compound & space group & method & E$_{form}$ [eV atom⁻¹] \\
\hline
Sr$_{2}$Cu$_{2}$HfSe$_{5}$ & C2/m & PET-MAD-S 1.6 (machine-learned potential) & -1.46 \\
BeAgAuGeO$_{4}$ & I$\bar{4}$ & DFT-HSE06 & -1.19 \\